At the DFT (r2SCAN) level, Sc2CSe (10-12) (space group P63/mmc, no. 194) shows an E_ad (intact NH3, r2SCAN) of -1.38 eV.
According to DFT (r2SCAN), TiMnNi4Cu3Al5 (11-20) (space group R3m, no. 160) has an E_ad (intact NH3, r2SCAN) of -1.41 eV.